Computed values

At the r2SCAN+rVV10 level, Rb2Li2P2S6 in C2/m, monoclinic shows a theoretical least direct gap of 2.94 eV. At the r2SCAN shifted to the HSE06 gap level, BaTcH9 in P6_3/mmc, hexagonal shows a refractive index at long wavelengths of 1.95, an electronic permittivity of 3.81, a refractive index at 589 nm of 2.00, a birefringence at long wavelengths of 0.059, a birefringence at 589 nm of 0.068 and a Abbe number of 29. According to DFT-r2SCAN, Ta2AlB in P6_3/mmc, hexagonal has an interband ε2 (3 eV) of 13 and an interband ε2 (5 eV) of 11. At the DFT-r2SCAN level, La2MnCuN in P4/mmm, tetragonal shows a resistivity times mean free path along worst axis of 22.4 ×10⁻¹⁶ Ω m².